Within r2SCAN+rVV10, layered hexagonal (held flat) GaN with Gd on 8.33% of the cation sites (stress-free, one quasi-random Ga44Gd4N48 cell) is found to have a V/N_cation of 23.22 Å3 and a c/a lattice parameter ratio of 1.405.

layered hexagonal (held flat) Al0.75Sc0.25N with La on 4.17% of the cation sites (stress-free, one quasi-random Al34Sc12La2N48 cell) was studied in r2SCAN+rVV10, where its V/N_cation equals 22.18 Å3 and its c/a lattice parameter ratio equals 1.256.

Within r2SCAN+rVV10, wurtzite AlN with Hf on 4.17% of the cation sites and C on 4.17% of the anion sites (stress-free, one quasi-random Al46Hf2C2N46 cell, lowest unconstrained path found for polarization reversal in 48 formula units) is found to have a volume per cation site at the transition state of 21.49 Å3, a c/a at the transition state of 1.585 and a calculated E_gap (at the transition state) of 3.89 eV.

Within r2SCAN+rVV10, monoclinic (P21/c) ZrO2 with Ti on 12.5% of the cation sites (clamped to the polar phase's (111) plane at +2% biaxial strain, in its own lowest orientation, one quasi-random Zr28Ti4O64 cell) is found to have a V/N_cation of 33.30 Å3 and a mean of the two in-plane normal stresses (positive in tension) of -1.5 GPa.

Gd,Si-codoped polar orthorhombic (Pca2_1) Hf0.5Zr0.5O2 with Gd on 6.25% and Si on 3.12% of the cation sites and compensating vacancies on 1.56% of the O sites (mechanically free, single SQS configuration Zr15Hf14Gd2SiO63, uniform polarization flip, spacer layers turn polar and polar layers turn into spacers) was studied in r2SCAN+rVV10 (remark: includes an atom's hop to another site; 4f levels left out), where its volume per cation site at the transition state equals 34.00 Å3 and its calculated E_gap (at the transition state) equals 4.50 eV.

Within r2SCAN+rVV10, h-BN-like GaN with 16.7% Gd substitution on the cation sublattice, layers constrained to be planar (epitaxially strained to the (0001) plane of the wurtzite phase at -2% biaxial strain, single Ga40Gd8N48 SQS) is found to have a V/N_cation of 25.95 Å3, a c/a lattice parameter ratio of 1.788 and a mean of the two in-plane normal stresses (positive in tension) of -12.8 GPa.

Within r2SCAN+rVV10, Ga-doped, O-deficient tetragonal Hf0.5Zr0.5O2 (P42/nmc) with Ga on 12.5% of cation sites and compensating vacancies on 3.12% of O sites (epitaxially strained to the (111) plane of the polar phase at 0% biaxial strain, in its own lowest-energy orientation, single Hf14Zr14Ga4O62 SQS) (remark: the tetragonal cell is distorted, and is tetragonal only on average) is found to have a V/N_cation of 33.10 Å3 and a mean of the two in-plane normal stresses (positive in tension) of 1.3 GPa.

Within r2SCAN+rVV10, polar orthorhombic (Pca21) HfO2 with Sc on 3.12% of the cation sites and Ta on 3.12% of the cation sites (stress-free, one quasi-random Hf30ScTaO64 cell, uniform polarization reversal through the tetragonal structure) is found to have a volume per cation site at the transition state of 33.14 Å3 and a calculated E_gap (at the transition state) of 4.49 eV.

Within r2SCAN+rVV10, tetragonal (P42/nmc) ZrO2 with Mg on 6.25% of the cation sites and compensating vacancies on 3.12% of the O sites (clamped to the polar phase's (111) plane at -2% biaxial strain, in its own lowest orientation, one quasi-random Zr30Mg2O62 cell) is found to have a V/N_cation of 33.07 Å3 and a mean of the two in-plane normal stresses (positive in tension) of -2.5 GPa.

Within r2SCAN+rVV10, antipolar orthorhombic HfO2 (Pbca) with 6.25 cat.% Al, 3.12 cat.% Ce and charge-compensating oxygen vacancies (1.56% of O sites) (zero pressure, one Hf29Al2CeO63 SQS) is found to have a V/N_cation of 32.67 Å3.

Within r2SCAN+rVV10, Mg and Ta co-doped wurtzite AlN (16.7% and 8.33% of cation sites, respectively) ((0001) film, equibiaxial strain +2%, one SQS realization, cell contents Al36Mg8Ta4N48) is found to have a V/N_cation of 22.49 Å3, a c/a lattice parameter ratio of 1.522, a ū (cell-averaged internal parameter) of 0.3923 and a mean of the two in-plane normal stresses (positive in tension) of 7.0 GPa.

Within r2SCAN+rVV10, Pca2₁ ZrO2 with 6.25% Ce on the cation sites ((111) film, biaxial strain ε = +3%, one Zr30Ce2O64 quasirandom cell, lowest-lying unconstrained +P to −P path found, 32 f.u.) is found to have a volume per cation site at the transition state of 35.29 Å3 and a calculated E_gap (at the transition state) of 2.45 eV.